Calculated properties

Within DFT (PBEsol), monoclinic ordered Al0.5Ga1.5O3 [Cm] (biaxially strained by +1% in the (010) plane) is found to have a largest O–ligand distance in the first coordination shell of 2.071 Å and a strain perpendicular to the (010) plane of -0.535 %.
Within DFT (PBEsol), orthorhombic lead hafnium tin oxide Pb2HfSnO6 [Pmm2] (biaxially strained by +1.2% in the (001) plane) is found to have a largest O–ligand distance in the first coordination shell of 2.131 Å and a strain perpendicular to the (001) plane of -0.867 %.
Within DFT (r2SCAN), LaHfNO2 [Pmma] (at 3 GPa) is found to have a largest O–ligand distance in the first coordination shell of 2.134 Å and a volumetric strain of -1.550 %.
Within DFT (PBE), orthorhombic ordered Zr0.75Ti0.25O2 [Amm2] is found to have a largest O–ligand distance in the first coordination shell of 2.091 Å.
monoclinic lanthanum tantalate (uniaxial strain ε = -1.5% along [100]) was studied in DFT (PBEsol), where its largest O–ligand distance in the first coordination shell equals 2.043 Å and its average transverse strain equals 0.307 %.
monoclinic niobium vanadium oxide NbVO5 [Cm] (at 16 GPa) was studied in DFT (PBEsol), where its largest O–ligand distance in the first coordination shell equals 2.142 Å and its volumetric strain equals -8.683 %.
Within DFT (PBE), orthorhombic ordered Hf0.25Zr0.75O2 [Pmmm] (at 9 GPa) is found to have a largest O–ligand distance in the first coordination shell of 2.185 Å and a volumetric strain of -3.403 %.
Within DFT (LDA), TiO2-II [Pbcn] is found to have a largest O–ligand distance in the first coordination shell of 2.055 Å.
Within DFT (r2SCAN), monoclinic barium bismuthate [C2/m] (biaxially strained by -1.2% in the (010) plane) is found to have a largest O–ligand distance in the first coordination shell of 2.294 Å and a strain perpendicular to the (010) plane of 0.983 %.